## Ru(Me-amd)2(CO) adsorbed on Ru(10-11), Me-amd: N,N'-dimethylacetamidinate
rev-vdW-DF2 results
Bader charge on the adsorbate (net): -0.90 e
work function change upon adsorption at one adsorbate per 1.59 nm²: -1.35 eV
highest harmonic vibrational frequency of the adsorbate: 3058 cm⁻¹

## Rh(111) with adsorbed CCHCHC(CH)CHC
rev-vdW-DF2 results
Bader charge on the adsorbate (net): -0.83 e
work function change upon adsorption at one adsorbate per 1.01 nm²: -0.82 eV
highest harmonic vibrational frequency of the adsorbate: 3055 cm⁻¹

## Hf(NEt2)4 adsorbed on hydroxylated monoclinic HfO2(-111), with 2.3 terminal OH and 2.3 bridging OH per nm², coverage 0.57 per nm², intact
r2SCAN+rVV10 results
remark: at best metastable, as a reacted form is lower in r2SCAN+rVV10
Bader charge on the adsorbate (net, positive for electron loss): 0.08 e
shift in the local vacuum level above the surface upon adsorption: -0.16 eV

## atomic hydrogen adsorbed on iridium (111) with boron preadsorbed at 23.6 atoms/nm², surface cell area 1.61 nm²
rev-vdW-DF2 results
remark: the search may have missed a lower arrangement of the layer
Bader charge on the adsorbate (net): -0.64 e
Δφ on adsorption: -0.12 eV
highest harmonic vibrational frequency of the adsorbate: 1842 cm⁻¹

## Mo(111) with adsorbed Mo(CH₂CHCH₂)
rev-vdW-DF2 results
Bader charge on the adsorbate (net): -0.36 e
work function change upon adsorption at one adsorbate per 1.2 nm²: -0.29 eV
highest harmonic vibrational frequency of the adsorbate: 3040 cm⁻¹

## atomic Cl adsorbed on α-quartz SiO2(0001) with 9.7 geminal silanols per nm², at an adsorbate coverage of 0.70 per square nanometre
r2SCAN+rVV10 results
Bader charge on the adsorbate (net, positive for electron loss): -0.16 e
shift in the local vacuum level above the surface upon adsorption: 0.13 eV
size of the Hirshfeld-partitioned spin moment on the adsorbed species: 0.75 μ_B

## AlMe3 adsorbed on Si(110), with one H on each top Si atom, coverage 0.80 per nm², intact
r2SCAN+rVV10 results
Bader charge on the adsorbate (net, positive for electron loss): 0.00 e
shift in the local vacuum level above the surface upon adsorption: 0.25 eV

## SiH₄/anatase TiO₂(101) adsorption system with a bare substrate, molecular adsorbate, areal density 0.86 nm⁻²
r2SCAN+rVV10 results
Bader charge on the adsorbate (net, positive for electron loss): 0.04 e
shift in the local vacuum level above the surface upon adsorption: -0.28 eV